DFT results

## electron-impact fragmentation of Al(OH)3 gas into the positive ion Al(OH)2⁺ and the negative ion OH⁻
CCSD(T)//ωB97X-D3(BJ) results
remark: not checked against measurements; a structure keeps a stray imaginary mode
thermochemical threshold at 0 K: 11.03 eV

## α-cristobalite SiO2(101) with 4.9 single silanols per nm², band of the Hf-O stretch of OH bonded to Hf (the 3rd highest in wavenumber of 3 such; 2 modes per cell) at the reacting site before the step Hf-O-H* + SiCl4 → Hf-O-SiCl3* + HCl (earlier: HfCl4 binds at O-H and loses Cl as HCl, then H2O replaces the grafted group's Cl with OH, releasing HCl (three times)), 1.6 nm² cell
DFT (PBEsol) results
remark: such values missed their lab check in r2SCAN+rVV10
harmonic vibrational frequency (intensity-weighted average): 532 cm-1